First-principles data

Q: What does LAK give for interstitial H in a stack of monoclinic ZrO2(010) between TiN(001) electrodes with 5.5 more O per nm² (2.0 Å from the electrode's outer plane at interface 1, 9.2×10¹³ per cm²) (remark: one site in one model; only its sign was checked against measurements)?
A: The shift of the metal/oxide barrier for electrons (positive toward higher effective work function) is -0.10 eV.

Q: What does r2SCAN+rVV10 with HSE06 band edges give for interstitial Mg in tellurium-I (in the growth that favours it most, with chemical potentials relative to the elements of -2.15 eV for Mg) (remark: an unsure finite-size correction; a lower state may be missing; not checked against measurements)?
A: The charge-state +2 formation energy (EF at the VB maximum) is 1.10 eV, the charge-state 0 formation energy (EF at the VB maximum) is 2.25 eV and the defect formation enthalpy with the Fermi energy at midgap is 1.71 eV.

Q: What does r2SCAN+rVV10 give for the reaction O-H* + O-Hf(OH)3* → (O)2Hf(OH)2* + H2O (condensation; following O-H* + HfCl4 → O-HfCl3* + HCl and then O-HfCl3* + H2O → O-HfCl2(OH)* + HCl and then O-HfCl2(OH)* + H2O → O-HfCl(OH)2* + HCl and then O-HfCl(OH)2* + H2O → O-Hf(OH)3* + HCl; the grafted Hf is bonded to one O and one OH of the surface) on amorphous SiO2 surface bearing 4.1 OH groups per nm² (1.45 nm² cell) (remark: may be largely strain; one patch of a glass that a learned potential made)?
A: The formed Hf-O bond length in the final state (FS) is 2.00 Å.

Task: estimate the transition-state theory on rev-vdW-DF2//r2SCAN+rVV10 result for bis(ethylcyclopentadienyl)ruthenium adsorbed on a full inhibitor layer of C6H6 (bound by C6H6 → C6H6*; 2.5 per nm²) on Ru (0001), bare (1.57 nm² cell, gas at 10 Pa) (remark: not checked against measurements; with estimated vibrations).
Answer: log10 of the equilibrium fractional coverage of the molecular (non-dissociated) precursor state at 250 °C, ignoring its reactions -8.5

Task: estimate the r2SCAN+rVV10 result for monoclinic (P21/c) HfO2 with Al on 6.25% of the cation sites and Nb on 6.25% of the cation sites (stress-free, one quasi-random Hf28Al2Nb2O64 cell) (remark: not checked against measurements).
Answer: average high-frequency dielectric constant ε∞ 4.63

Q: What does CCSD(T)//PBE0-D3(BJ) give for the gas-phase reaction SiH3(iPr) → SiH4 + propene (remark: not checked against measurements)?
A: The 298 K reaction enthalpy is 104.9 kJ/mol.

Q: What does r2SCAN-D4//PBE0-D3(BJ) give for the gas-phase reaction Ti2Br8 → 2 TiBr4 (remark: not checked against measurements)?
A: The ΔH_diss(298 K) is 8.9 kJ/mol.

Q: What does r2SCAN-D4//ωB97X-D3(BJ) give for the gas-phase dissociative ionization e⁻ + [LiH]2 → LiH⁺ (as loosely held pieces) + LiH + 2 e⁻ (remark: not checked against measurements)?
A: The thermodynamic threshold (T = 0 K) is 9.53 eV.

Task: estimate the r2SCAN+rVV10 result for the reaction Si-C + HF → Si-F + H-C of one molecule with one Si-C bond in amorphous SiBCN network in which 8% of the atoms are hydrogen (simulation cell Si28B24N54C8H10) (at one 1.9 Å bond picked as typical, with the attacked Si bonded to 3 N and 1 C, and the leaving C to 2 B and 2 Si at angles of 99°, 107° and 119° to the bond) (remark: the glass is a bond-switching model; other bonds change too; this glass's gap and easiest reactions may be those of defects; the molecule splits at another bond first).
Answer: zero-point contribution to the energy of reaction (referenced to the isolated molecule and pristine glass) 0.12 eV

Q: What does optB88-vdW//PBE0-D3(BJ) give for the gas-phase reaction Si(CH3)3(OH) → Si(CH3)2(OH) + CH3 (remark: not checked against measurements)?
A: The ΔHr(T = 298 K) is 366.7 kJ/mol.

Task: estimate the LC-ωPBE-D3(BJ)/SMD//B3LYP-D4 result for the aqueous cleavage of the Si-Si bond of Si(SiH3)(OH)F-SiH3 (a cluster model of silicon) by water (3 further explicit waters, in pure water, an alternative to the lowest path found, associative path) (remark: this method missed its lab check).
Answer: Gibbs energy of activation at 25 °C taken as the largest increase from the reactants or any preceding minimum 99.3 kJ/mol

Q: What does a mean-field microkinetic model on optB88-vdW//rev-vdW-DF2 (worse than guessing on published processes) give for thermal PtSi ALD on PtSi(011) (Si termination, b < a < c) with PtF6 as the precursor and SiH4 followed by H2 as co-reactants (doses: 10 Pa for 2 s then 100 Pa for 10 s then 100 Pa for 10 s, with 5 s purges) (remark: this model missed its lab check; some by-products' volatility is assumed; saturation is unsure, as dense layers rebuild the surface; self-limited growth, off the film's composition; not yet steady; the outcome rests on a by-product's vapour pressure, which is very unsure)?
A: The net growth per cycle (GPC) of Pt at 100 °C is 0.21 atoms/nm² and the net growth per cycle (GPC) of Si at 100 °C is 0.00 atoms/nm².

Q: What does HSE06 on r2SCAN+rVV10 geometries give for the P21/c monoclinic phase of HfO2 with Ti dopants occupying 6.25% of cation sites (clamped to the polar phase's (111) plane at +3% biaxial strain, in its own lowest orientation, one quasi-random Hf30Ti2O64 cell) (remark: not checked against measurements)?
A: The calculated energy gap (counting any defect levels) is 4.8 eV.

Task: estimate the ωB97M-V//ωB97X-D3(BJ) result for the gas-phase dissociative electron attachment e⁻ + SbH2Et → SbH2⁻ + C2H5 (remark: not checked against measurements).
Answer: thermodynamic threshold (T = 0 K) 0.93 eV

Task: estimate the transition-state theory on r2SCAN+rVV10 result for the etch step CF4(g) → CF3 (on 1 O) + F (on 1 Zr) (CF4 breaking its C-F bond) on uncovered monoclinic ZrO2 (-111) (1.33 nm² cell) (remark: not checked against measurements).
Answer: log10 of the rate per empty site in s⁻¹ for gas-phase reactant at 1 Torr crossing the barrier at 25 °C -26.7, log10 of the rate per empty site in s⁻¹ for gas-phase reactant at 1 Torr crossing the barrier at 250 °C -14.3, log10 of the rate per empty site in s⁻¹ for gas-phase reactant at 1 Torr crossing the barrier at 600 °C -7.4, log10(k/s⁻¹) from the adsorbed state at 25 °C -22.3, log10(k/s⁻¹) from the adsorbed state at 250 °C -7.5 and log10(k/s⁻¹) from the adsorbed state at 600 °C 0.3

Task: estimate the r²SCAN result for the 19 non-hydroxyl O atoms (those within 4 Å of the defect) at an O vacancy holding two H (charge +2; as one H on metal and a hydroxyl; the missing O was bonded to 1 In, 2 Ga and 1 Zn; nearest metals Zn at 1.8 Å, In at 2.0 Å, Ga at 2.4 Å, Ga at 2.8 Å and Ga at 3.2 Å) in non-crystalline In–Ga–Zn oxide with [In]:[Ga]:[Zn] = 1:2:1 (remark: not checked against measurements; a learned potential made the glass; includes a lasting rearrangement of the glass; without the cell's charged background, about 0.2 eV higher per unit of positive charge).
Answer: mean O 1s binding energy shift in the initial-state approximation, relative to the same atoms without the defect 0.13 eV

Task: estimate the one-shot HSE06 on r2SCAN+rVV10 orbitals and geometries result for an m-HfO2 (001) slab in vacuum (P21/c, 8 cation layers) (with 2 × (O replaced by 2 F) on each face per 26 Å² cell) (remark: not checked against measurements).
Answer: specific surface energy (mean of both faces, relative to the crystal and free HF and H2O at 0 K) -1.0 J/m², E − E_ref (ref.: bulk monoclinic P21/c with isolated HF and H2O at 0 K) -197.6 meV per cation, energy of the exchange reaction between the bare film and HF, evolving H2O, per O replaced by 2 F (negative if exothermic) -2.124 eV and ionization potential change ΔI compared with the bare slab (bulk valence band top to vacuum level, both faces averaged) 1.73 eV

Q: What does r2SCAN+rVV10 give for MoCl5 adsorbed on a full inhibitor layer of butanethiol (bound by BuSH + OH* → C4H9S* + H2O; 2.7 per nm²), less one molecule per cell, on amorphous TiO2 with 4.1 OH per nm² (1.46 nm² cell) (remark: not checked against measurements; one patch of a glass that a learned potential made)?
A: The adsorption energy for molecular (undissociated) adsorption, negative if favorable is -1.82 eV.

Q: What does r²SCAN give for an O atom (neighbours Ga at 1.92 Å (which has 4 O), Zn at 1.98 Å (4 O), Zn at 2.04 Å (4 O), In at 2.24 Å (4 O); 3.11 Å from the defect) at an O vacancy (charge +1; the missing O was bonded to 1 In, 1 Ga and 1 Zn; nearest metals In at 2.3 Å, Zn at 2.6 Å, Zn at 2.8 Å, Ga at 2.9 Å and In at 3.1 Å) in amorphous InGaZnO4 with a low mass density of 5.24 g cm⁻³ (remark: a learned potential made the glass; it may ionize in a larger cell; this form is never the stable one in HSE06)?
A: The integrated s spin density within the atom's PAW sphere is 0.013 electrons and the p-projected spin density integrated over the atomic PAW sphere is 0.049 electrons.

Q: What does TASK give for a vacant Si site near the SiO2/4H-SiC interface, SiO2 on both polar faces (3.2 Å into the 4H-SiC from interface 1, the Si face, (0001), of 4H-SiC against SiO2) (remark: one site in one model; the same calculation in HSE06 missed its lab check)?
A: The -1/-2 trap level above the valence band edge of 4H-SiC is 1.68 eV, the -2/-3 trap level above the valence band edge of 4H-SiC is 2.40 eV and the -3/-4 trap level above the valence band edge of 4H-SiC is 2.94 eV.

Q: What does r²SCAN give for germanium (Ge) (space group No. 227) (in uniaxial strain normal to (100), lateral lattice held)?
A: The P-wave modulus M at small strain is 124 GPa.

Task: estimate the RPBE result for O2 on an otherwise clean Ni(111) surface (coverage 1.20 per nm², intact) (remark: at best metastable, as a reacted form is lower in r2SCAN+rVV10).
Answer: shortest interfacial O-Ni bond, adsorbate O to substrate Ni 1.84 Å

Q: What does r²SCAN give for an oxygen vacancy in a stack of (001)-oriented monoclinic HfO2 between two Ti3AlC(001) electrodes (7.4 Å from the electrode's outer plane at interface 1, in the monoclinic HfO2, at a site bonded to 3 Hf, 7.5×10¹³ per cm²) (remark: one site in one model)?
A: The charge state at the electrode Fermi level is 0.00 e, the change in the electrode's Bader electron count caused by the defect is 0.01 and the nearest Hf-Hf distance spanning the vacancy is 3.29 Å.

Q: What does r²SCAN give for Cd_Cu at the (111) intrinsic stacking fault in copper (Cu) (space group No. 225) (remark: not checked against measurements)?
A: The segregation energy at the site closest to the fault plane (negative = bound) is -0.040 eV.